First-principles data

| Crystal | Space group | Theory | E_f [eV per atom] |
|---|---|---|---|
| cubic lead zirconate titanate 50/50 | Fm3̄m | MACE-MPA-0 (machine-learned potential) | -2.49 |